Crystal, Case, Functional, Remark, Result
ligand redistribution SiH2I2(g) + SiCl4(g) → SiHClI2(g) + SiHCl3(g), -, ωB97M-V//ωB97X-D3(BJ), not checked against measurements, heat of reaction ΔH at 298 K -0.6 kJ mol⁻¹; molar Gibbs energy change on reaction at 100 °C and a pressure of 1 bar -7.6 kJ mol⁻¹; molar Gibbs energy change on reaction at 200 °C and a pressure of 1 bar -9.4 kJ mol⁻¹; molar Gibbs energy change on reaction at 300 °C and a pressure of 1 bar -11.2 kJ mol⁻¹; molar Gibbs energy change on reaction at 400 °C and a pressure of 1 bar -12.9 kJ mol⁻¹
ligand redistribution AlF3(g) + SnCl4(g) → AlClF2(g) + SnCl3F(g), -, PBE0-D3(BJ)//ωB97X-D3(BJ), not checked against measurements, heat of reaction ΔH at 298 K 54.4 kJ mol⁻¹
ligand redistribution WF6(g) + Ga(CH3)3(g) → W(CH3)F5(g) + Ga(CH3)2F(g), -, PBE0-D3(BJ)//ωB97X-D3(BJ), not checked against measurements, heat of reaction ΔH at 298 K 42.1 kJ mol⁻¹
the gas-phase ligand exchange Zr(N(CH3)2)4 + Si2H6 → ZrH(N(CH3)2)3 + CH3N(CH3)SiH2SiH3, -, r2SCAN-D4//ωB97X-D3(BJ), not checked against measurements, heat of reaction ΔH at 298 K 57.8 kJ mol⁻¹
gas-phase reaction BBr3 + (CH3)3CNH2 → BBr2NHC(CH3)3 + HBr, -, PBE0-D3(BJ)//ωB97X-D3(BJ), -, heat of reaction ΔH at 298 K -67.9 kJ mol⁻¹
the gas-phase protolysis HfF4 + HBr → HfBrF3 + HF, -, PW6B95-D3(BJ)//ωB97X-D3(BJ), the same calculation in ωB97M-V missed its lab check on transition metals' reaction enthalpies, heat of reaction ΔH at 298 K 22.5 kJ mol⁻¹
the gas-phase silylation Cu(hfac)(cod) + SiH4 → Cu(SiH3)(cod) + Hhfac, "Hhfac: hexafluoroacetylacetone (enol), cod: 1,5-cyclooctadiene, hfac: hexafluoroacetylacetonate", ωB97M-V//ωB97X-D3(BJ), not checked against measurements, heat of reaction ΔH at 298 K 144.2 kJ mol⁻¹; molar Gibbs energy change on reaction at 100 °C and a pressure of 1 bar 116.3 kJ mol⁻¹; molar Gibbs energy change on reaction at 200 °C and a pressure of 1 bar 108.8 kJ mol⁻¹; molar Gibbs energy change on reaction at 300 °C and a pressure of 1 bar 101.3 kJ mol⁻¹; molar Gibbs energy change on reaction at 400 °C and a pressure of 1 bar 93.8 kJ mol⁻¹
the gas-phase protolysis SiH2I2 + PH3 → PH2SiH2I + HI, -, ωB97M-V//ωB97X-D3(BJ), -, heat of reaction ΔH at 298 K 54.1 kJ mol⁻¹; molar Gibbs energy change on reaction at 100 °C and a pressure of 1 bar 53.1 kJ mol⁻¹; molar Gibbs energy change on reaction at 200 °C and a pressure of 1 bar 52.5 kJ mol⁻¹; molar Gibbs energy change on reaction at 300 °C and a pressure of 1 bar 51.7 kJ mol⁻¹; molar Gibbs energy change on reaction at 400 °C and a pressure of 1 bar 50.7 kJ mol⁻¹
gas-phase abstraction from AlF3 by GeH3 to form AlF2 and GeH3F, -, r2SCAN-D4//ωB97X-D3(BJ), -, heat of reaction ΔH at 298 K 111.2 kJ mol⁻¹
gas-phase reaction Zn(C2H5)2 → ZnH(C2H5) + C2H4, -, r2SCAN-D4//PBE0-D3(BJ), the same calculation in ωB97M-V missed its lab check, ΔH_rxn at 298 K 107.8 kJ mol⁻¹
gas-phase insertion TiCpCl3 + SiF2 → Ti(SiClF2)CpCl2, -, PBE0-D3(BJ)//ωB97X-D3(BJ), the same calculation in ωB97M-V missed its lab check on transition metals' reaction enthalpies, heat of reaction ΔH at 298 K -119.9 kJ mol⁻¹
gas-phase ligand exchange via proton transfer RhCl3 + HN(CH3)2 → Rh(N(CH3)2)Cl2 + HCl, -, PW6B95-D3(BJ)//ωB97X-D3(BJ), the same calculation in ωB97M-V missed its lab check on transition metals' reaction enthalpies; a ground state's spin is unsure, heat of reaction ΔH at 298 K -44.8 kJ mol⁻¹
ligand redistribution NbHCl4(g) + BH3(g) → NbH2Cl3(g) + BH2Cl(g), -, PW6B95-D3(BJ)//ωB97X-D3(BJ), not checked against measurements, heat of reaction ΔH at 298 K 33.2 kJ mol⁻¹
gas-phase protolysis ScCp3 + N2H4 → Sc(NH2NH)Cp2 + CpH, -, PW6B95-D3(BJ)//ωB97X-D3(BJ), the same calculation in ωB97M-V missed its lab check on transition metals' reaction enthalpies, heat of reaction ΔH at 298 K 1.0 kJ mol⁻¹
gas-phase reaction CH2CCHCHCHCCH → CHCCHCHCHCCH + H, -, ωB97M(2)//PBE0-D3(BJ), -, ΔH_rxn at 298 K 341.7 kJ mol⁻¹
"RuCl2(CO)2 + HI → RuHCl2I(CO)2 (gas phase, oxidative addition)", -, PBE0-D3(BJ)//ωB97X-D3(BJ), the same calculation in ωB97M-V missed its lab check on transition metals' reaction enthalpies, heat of reaction ΔH at 298 K 20.1 kJ mol⁻¹
gas-phase reaction SiBrI3 + HI → SiI4 + HBr, -, r2SCAN-D4//ωB97X-D3(BJ), -, heat of reaction ΔH at 298 K 9.8 kJ mol⁻¹
gas-phase reaction YCl3 + N2H4 → Y(NH2NH)Cl2 + HCl, -, r2SCAN-D4//ωB97X-D3(BJ), the same calculation in ωB97M-V missed its lab check on transition metals' reaction enthalpies, heat of reaction ΔH at 298 K 45.6 kJ mol⁻¹
the gas-phase abstraction SnCl4 + SiCl3 → SnCl3 + SiCl4, -, PBE0-D3(BJ)//ωB97X-D3(BJ), -, heat of reaction ΔH at 298 K -107.0 kJ mol⁻¹
gas-phase reaction cyclo[CH2CH2CHCHCHCHCHCH] → cyclo[CCCH2CH2CHCHCHCH] + H2, -, r2SCAN+rVV10//PBE0-D3(BJ), not checked against measurements, ΔH_rxn at 298 K 138.0 kJ mol⁻¹
gas-phase abstraction from SiF4 by GeH3 to form SiF3 and GeH3F, -, CCSD(T)//ωB97X-D3(BJ), -, heat of reaction ΔH at 298 K 159.8 kJ mol⁻¹
gas-phase reaction W(OH)3F3 + H2O → W(OH)4F2 + HF, -, ωB97M-V//ωB97X-D3(BJ), this method missed its lab check on transition metals' reaction enthalpies, heat of reaction ΔH at 298 K 33.2 kJ mol⁻¹; molar Gibbs energy change on reaction at 100 °C and a pressure of 1 bar 33.0 kJ mol⁻¹; molar Gibbs energy change on reaction at 200 °C and a pressure of 1 bar 32.8 kJ mol⁻¹; molar Gibbs energy change on reaction at 300 °C and a pressure of 1 bar 32.4 kJ mol⁻¹; molar Gibbs energy change on reaction at 400 °C and a pressure of 1 bar 31.9 kJ mol⁻¹
gas-phase silylation reaction ReF6 + Si2Cl6 → Re(SiCl3)F5 + SiCl3F, -, PW6B95-D3(BJ)//ωB97X-D3(BJ), not checked against measurements; strong spin-orbit coupling is left out, heat of reaction ΔH at 298 K -80.0 kJ mol⁻¹
the gas-phase insertion GeCl4 + SiHCl → GeCl3SiHCl2, -, ωB97M-V//ωB97X-D3(BJ), -, heat of reaction ΔH at 298 K -228.3 kJ mol⁻¹; molar Gibbs energy change on reaction at 100 °C and a pressure of 1 bar -170.8 kJ mol⁻¹; molar Gibbs energy change on reaction at 200 °C and a pressure of 1 bar -154.3 kJ mol⁻¹; molar Gibbs energy change on reaction at 300 °C and a pressure of 1 bar -137.8 kJ mol⁻¹; molar Gibbs energy change on reaction at 400 °C and a pressure of 1 bar -121.3 kJ mol⁻¹
gas-phase reaction GeH4 + CH3C(O)OH → GeH3OC(CH3)(O) + H2, -, ωB97M-V//ωB97X-D3(BJ), -, heat of reaction ΔH at 298 K -23.5 kJ mol⁻¹; molar Gibbs energy change on reaction at 100 °C and a pressure of 1 bar -14.0 kJ mol⁻¹; molar Gibbs energy change on reaction at 200 °C and a pressure of 1 bar -11.9 kJ mol⁻¹; molar Gibbs energy change on reaction at 300 °C and a pressure of 1 bar -10.2 kJ mol⁻¹; molar Gibbs energy change on reaction at 400 °C and a pressure of 1 bar -8.8 kJ mol⁻¹
the gas-phase protolysis Hf(N(CH3)2)4 + HCOOH → Hf(N(CH3)2)3(HCOO) + HN(CH3)2, -, ωB97M-V//ωB97X-D3(BJ), this method missed its lab check on transition metals' reaction enthalpies, heat of reaction ΔH at 298 K -110.8 kJ mol⁻¹; molar Gibbs energy change on reaction at 100 °C and a pressure of 1 bar -106.4 kJ mol⁻¹; molar Gibbs energy change on reaction at 200 °C and a pressure of 1 bar -106.2 kJ mol⁻¹; molar Gibbs energy change on reaction at 300 °C and a pressure of 1 bar -106.2 kJ mol⁻¹; molar Gibbs energy change on reaction at 400 °C and a pressure of 1 bar -106.4 kJ mol⁻¹
gas-phase ligand exchange MnCp2 + Al(CH3)3 → Mn(CH3)Cp + Al(CH3)2Cp, -, PW6B95-D3(BJ)//ωB97X-D3(BJ), not checked against measurements; a ground state's spin is unsure, heat of reaction ΔH at 298 K 52.6 kJ mol⁻¹
ligand redistribution MoF5(g) + AlH(CH3)2(g) → MoHF4(g) + Al(CH3)2F(g), -, PW6B95-D3(BJ)//ωB97X-D3(BJ), not checked against measurements, heat of reaction ΔH at 298 K -107.4 kJ mol⁻¹
gas-phase ligand exchange Cu(dmap)2 + AlH(CH3)2 → CuH(dmap) + Al(dmap)(CH3)2, dmap: 1-dimethylamino-2-propoxide, PBE0-D3(BJ)//ωB97X-D3(BJ), not checked against measurements, heat of reaction ΔH at 298 K -88.6 kJ mol⁻¹
ligand redistribution PtH2F4(g) + AlH3(g) → PtH3F3(g) + AlH2F(g), -, r2SCAN-D4//ωB97X-D3(BJ), "not checked against measurements; a species has a lower, rearranged form; strong spin-orbit coupling is left out", heat of reaction ΔH at 298 K -6.0 kJ mol⁻¹
gas-phase abstraction from SiH(CH3)3 by CF3 to form Si(CH3)3 and CHF3, -, PW6B95-D3(BJ)//ωB97X-D3(BJ), -, heat of reaction ΔH at 298 K -46.7 kJ mol⁻¹
"MoF5 + Al(N(CH3)2)3 → Mo(N(CH3)2)F4 + Al(N(CH3)2)2F (ligand exchange, gas phase)", -, r2SCAN-D4//ωB97X-D3(BJ), not checked against measurements, heat of reaction ΔH at 298 K -153.3 kJ mol⁻¹